formula; space group; case; method; remark; result
silanol-terminated SiO2(101) in the α-cristobalite structure, αOH = 4.9 OH/nm² (single silanols only); -; "reaction O-Fe(acac)2* + H2O → O-Fe(OH)(acac)* + Hacac (co-reactant's ligand exchange; following O-H* + Fe(acac)3 → O-Fe(acac)2* + Hacac; the grafted Fe is bonded to one O of the surface), surface cell area 1.63 nm²"; ωB97M-V//r2SCAN+rVV10; not checked against measurements; "binding energy before reaction (negative if bound) -0.77 eV; reaction energy with both reactants and products at infinite separation 0.87 eV; energy of the adsorbed products relative to the separated reactants, before desorption 0.14 eV; product desorption energy 0.73 eV"
bixbyite In2O3; Ia-3; Sn on In's site next to a vacancy of In, on the In site with 6 O neighbours at a mean 2.18 Å and the In site with 6 O neighbours at a mean 2.19 Å, net spin 2 μB at charge +2 and 1 μB at charge +1; DFT-HSE06; "the carrier changes its orbital on the way; the host also self-traps holes; from an extrapolated curve; such barriers missed their lab check, and real ones can be far lower"; classical barrier for hole capture at charge state +1 (configuration-coordinate diagram) 0.03 eV
O_N at the (10-12) twin boundary of WC-type TaN; -; solute coverage of one atom per 0.69 nm²; DFT-r2SCAN; not checked against measurements; segregation energy at the most stable site, relative to a substitutional site in bulk TaN (negative = favorable segregation) -1.27 eV
third intermediate in the aqueous cleavage of the Si-Si bond of SiH3-SiH3 (a cluster model of silicon) by F⁻; -; "4 further explicit waters, etchant at 1 mol/L, associative path; at this point: with the bond broken and a new group on the center"; ωB97M-V/SMD//B3LYP-D4; -; "charge of the central Si in Knizia's intrinsic atomic orbital scheme 1.06 e; leaving Si atom charge (IAO) -0.29 e"
clean Al(111); -; ordered monolayer of the sulfonic acid C12H26O3S (R-SO3H → RSO3* + ½ H2, R = dodecyl), 2-molecule cell, 4.15 molecules/nm²; rev-vdW-DF2; -; "number of gauche defects in the chains 0 per cell; mean number of surface anchoring bonds 2 per molecule; average length of the bonds between the molecule's oxygen and surface aluminum 1.96 Å"
gallium nitride (GaN); -; boron–boron complex (B_Ga–B_Ga), charge +1, C1 symmetry, local vibrational mode: the 3rd highest of 13 found about its light atoms, mostly of atoms other than the defect's B and B; RPBE at r2SCAN's lattice; further local modes may be missing; wave number within the harmonic approximation 811 cm-1
bare InAs(110); -; etch step PF3(g) → F (on 1 In) + PF2 (on 1 As) (PF3 breaking its P-F bond), 1.57 nm² cell; r2SCAN+rVV10; -; change in outward dipole moment per cell from the initial surface to the adsorbed products -0.15 e Å
aluminum nitride (AlN); -; germanium–vacancy complex (Ge_Al–V_N), net magnetization 0 μB (q = 0), 1 μB (q = -1), metastable geometry for q = 0; DD-r2SCAN; "one charge is never the lowest (negative U); such values missed their lab check"; PL band width W(0 K) for hole capture by the -1 state 0.54 eV
Ge(111) with one H on each top Ge atom; -; "etch step I2(g) → I (on its neighbour I) + I (on the site's own Ge), with the surface's Ge-I parted (the first reaction of I2 near the Ge-Ge back bond of (*Ge)GeI3; once the site has reacted with 2 HI), surface unit cell of 1.25 nm²"; transition-state theory on HSE06-D3(BJ)//r2SCAN+rVV10 with a ωB97M-V cluster correction; "r2SCAN+rVV10 missed its lab check on barriers; another bond may react more easily"; "log10 of the rate in s⁻¹ at which a free site reacts over the barrier with the gas at 1 Torr, 25 °C -8.2; log10 of the rate in s⁻¹ at which a free site reacts over the barrier with the gas at 1 Torr, 250 °C -3.6; log10 of the rate in s⁻¹ at which a free site reacts over the barrier with the gas at 1 Torr, 600 °C -0.9; log10 of the kinetic constant in s⁻¹ for the adsorbed molecule passing over the barrier at 25 °C -7.5; log10 of the kinetic constant in s⁻¹ for the adsorbed molecule passing over the barrier at 250 °C 1.3; log10 of the kinetic constant in s⁻¹ for the adsorbed molecule passing over the barrier at 600 °C 6.0"
Ag diffusing along the (10-11)[1-210] STGB of hcp Ru; -; -; RPBE; the same calculation in r2SCAN missed its lab check; "activation enthalpy of diffusion in the [1-210] direction, including any defect formation enthalpy 3.38 eV; activation enthalpy of diffusion in the [10-1-2] direction, including any defect formation enthalpy 3.97 eV; activation energy in the easiest direction minus the bulk value -1.06 eV; Qgb − Qv + E_seg (minimum over directions, E_seg < 0 for segregation) -1.37 eV"
amorphous In-Ga-O with In:Ga = 1:1; -; "O atom (bonded to 1 In and 2 Ga; to 2 In and 2 Ga without the defect; 2.48 Å from the defect) at interstitial H (charge -1; as a hydroxyl; nearest metals In at 2.5 Å, In at 2.5 Å, In at 2.6 Å, In at 2.8 Å and Ga at 3.0 Å)"; HSE06 on r2SCAN geometries; "such values missed their lab check; a learned potential made the glass; metals trap two of the electrons, and in HSE06 such forms are almost never as stable as charge +1; includes a lasting rearrangement of the glass"; nuclear quadrupole coupling constant C_Q of ¹⁷O 4.46 MHz
clean Cu(111); -; "O atom (bonded to C and Si, and to Cu of the surface; one of 2 alike) of intact adsorbed SiMe2(OMe)2, adsorbate coverage of 1.14 per nm²"; RPBE ΔSCF on r2SCAN+rVV10 geometries; "its lab check passed, but had no case like this; the hole is probably overscreened in this small cell"; O 1s binding energy (referenced to the Fermi level, calibrated to one measured line) 532.80 eV
OH⁻-mediated Ge–O bond scission in the GeO2 model cluster Ge(OH)3-OGe(OH)3 in water; -; with 4 extra explicit water molecules and 1 M etchant, via an associative route; ωB97M-V/SMD//B3LYP-D4; this method missed its lab check; "activation free energy at 25 °C (largest rise from the reactants or any earlier minimum) 35.4 kJ mol⁻¹; log10 of the pseudo-first-order Eyring rate constant per bond in s⁻¹ at 25 °C and 1 mol/L etchant 6.6"
Si2N2O; Cmc21; Al on Si's site next to Al on Si's site, in its lowest form at each charge; DFT-HSE06; "the supercell may bias an open shell's anisotropy; not checked against measurements"; "dE_f/dε_∥ ((001) biaxial strain, tension positive, charge state -1, EF = E_VBM) -212 meV/%; ∂E_form/∂ε for [100] uniaxial loading with free lateral relaxation, tensile strain positive, charge -1, Fermi energy at the VBM -117 meV/%"
a-Al3O3N; -; reaction Al-N + H2 → Al-H + H-N of one molecule with one Al-N bond, Al–N 1.97 Å, one bond taken as typical, target Al linked to 3 O and 2 N, outgoing N linked to 4 Al at 88°/98°/124° to the bond; r2SCAN+rVV10; "barely checked against measurements; a learned potential made the glass; other bonds change too; probably about 0.2 eV too low, to judge by coupled cluster on molecules; the search is unsure in glasses with a metal"; "saddle-point energy (isolated molecule + pristine glass taken as zero) 2.65 eV; ETS − E(lowest state of the molecule beside the bond) 1.70 eV"
cubic strontium oxide (SrO); Fm-3m, #225; cleavage fracture on (211) planes, cleavage across an interplanar gap of 1.05 Å, exposing Sr and O atoms on each side; DFT-r2SCAN; -; "normal traction Tn at rigid opening δ = 1.05 Å 22.5 GPa; normal traction Tn at rigid opening δ = 1.4 Å 19.8 GPa; normal traction Tn at rigid opening δ = 1.9 Å 14.7 GPa; normal traction Tn at rigid opening δ = 2.6 Å 8.66 GPa; normal traction Tn at rigid opening δ = 3.6 Å 3.22 GPa"
post-reactive complex for HfI4 + Si2Cl6 → Hf(SiCl3)I3 + SiCl3I (silylation, gas phase); -; spin singlet; r2SCAN-D4//ωB97X-D3(BJ); not checked against measurements; H − H(separated reactants) at 298 K 99.4 kJ mol⁻¹
low-density amorphous InGaZnO4 (5.53 g/cm³); -; O atom (neighbours Ga at 1.86 Å (which has 4 O), Zn at 1.88 Å (4 O), Zn at 1.98 Å (4 O)), pristine, quenched model 5, 1 eV broadening, energies calibrated against the measured ZnO peak; r2SCAN with a full core hole; "such values missed their lab check; a learned potential made the glass"; "O K-edge absorption onset at a cross section of 0.25 Mb 532.19 eV; E_centroid (O K-edge XAS, 528–548 eV) 538.71 eV; O K-edge XAS peak position (1st of 4 peaks) 533.9 eV; O K-edge photoabsorption peak location (no. 2 of 4) 535.9 eV; O K-edge absorption peak energy (3rd of 4 peaks) 539.5 eV; position of the 4th of 4 absorption peaks at the O K edge 544.6 eV"
Al(CH3CH(CH2)CH3)2(Me-amd) adsorbed on Al/Sc-terminated Al3Sc(111); -; Me-amd: N,N'-dimethylacetamidinate; r2SCAN+rVV10//rev-vdW-DF2; the same calculation in rev-vdW-DF2 missed its lab check on binding energies; adsorption Gibbs free energy ΔG_ads(T, p) at T = 200 °C and p = 10 Pa, harmonic approximation 0.06 eV
hexagonal zinc oxide (ZnO); P6_3mc, #186; Sn_Zn at an (a+c)-type threading mixed dislocation, b = 1/3⟨11-23⟩, line direction [0001], slip plane (1-100), lowest-energy core found, one defect every 10.4 Å along the line; DFT-r2SCAN; "this method missed its lab check in Si; may not be converged with the cell's size"; Eb to the dislocation (q = +2, Eb > 0 attractive) 1.22 eV
indium phosphide (InP); -; interstitial carbon (C_i), charge state +2, free-carrier scattering neglected, defect concentration 1 × 10²⁰ cm⁻³; PBEsol (partly with r2SCAN force constants) + T-matrix and Boltzmann transport; "the same calculation in r2SCAN missed its lab check on dopants that give free carriers; the defect's scattering is probably a little low; from a small supercell, whose images affect the defect strongly"; "κL at 200 K 16.2 W m⁻¹ K⁻¹; κL at 400 K 10.1 W m⁻¹ K⁻¹; κL at 600 K 7.32 W m⁻¹ K⁻¹"
a free-standing (100) film of 6 cation layers cut from polar orthorhombic (Pca21) HfO2; -; polar axis c, 1×2 cell, bare, doped with 2 Dy for Hf and 1 O vacancy per 51 Å² cell, dopants in the middle layers; r2SCAN+rVV10; "not checked against measurements; the doped film is only metastable"; "average effective coordination number of Dy 5.9; average nearest-neighbor bond length of Dy 2.226 Å; average net Bader charge per Dy atom 2.08 e; nearest-neighbor Dy–Dy distance 3.67 Å; nearest oxygen vacancy–dysprosium distance 2.11 Å; average change in host bond vectors far from the dopant sites 0.12 Å"
clean Y2O3(111) surface of the bixbyite phase; -; ligand transfer O* + SO2Cl2 → O-SO2Cl* + Cl*, which hands Cl to a top Y atom (originally bonded to 5 O), surface unit cell of 1.94 nm²; rev-vdW-DF2//r2SCAN+rVV10; "not checked against measurements; a barrierless path may exist; a higher saddle may lie on the way; the saddle covers only a later part of the step; the saddle covers only part of the step"; backward reaction barrier 1.31 eV
a-InGaZnO (In:Ga:Zn = 2:3:1); -; "O atom (bonded to 1 In, 1 Ga and 1 Zn; 1.94 Å from the defect) at interstitial H (charge +1; as a hydroxyl; nearest metals Ga at 2.5 Å, In at 2.6 Å, In at 2.6 Å, In at 2.8 Å and Zn at 3.2 Å)"; HSE06 on r2SCAN geometries; "such values missed their lab check; a learned potential made the glass; includes a lasting rearrangement of the glass"; nuclear quadrupole coupling constant C_Q of ¹⁷O -5.39 MHz